Calculated properties

When BaCaF4 in R-3m (biaxially strained by +0.75% in the (11-20) plane) is calculated with PBE, the conduction-band effective mass is 0.51 m_e.

When PbS2Zn in P6_3mc is calculated with rVV10, the conduction-band effective mass is 0.31 m_e.

We ran SCAN on buetschliite (C2CaK2O6) and found that its conduction-band effective mass is 0.78 m_e.

When C4Si3Zr in P3m1 is calculated with revPBE, the conduction-band effective mass is 1.30 m_e.

We ran PBEsol on magnesium monosulfide in P6_3mc and found that its conduction-band effective mass is 0.25 m_e.

When Hf2O9SnSr3 in P-3m1 is calculated with PBEsol, the conduction-band effective mass is 0.38 m_e.

When Li4NBr in P-43m is calculated with revPBE, the conduction-band effective mass is 0.28 m_e.

When In3ScN4 in Pc is calculated with PBE, the conduction-band effective mass is 0.16 m_e.

When InGaAl2O6 in R3 (-2.4% biaxial strain in the (0001) plane) is calculated with PBE, the conduction-band effective mass is 0.33 m_e.

We ran PBEsol on HfO8Ru2Ti in P4mm and found that its conduction-band effective mass is 1.92 m_e.

We ran PBE on Al2In3P5 in R3m and found that its conduction-band effective mass is 0.10 m_e.

We ran r2SCAN on monoclinic zinc diphosphide and found that its conduction-band effective mass is 0.30 m_e.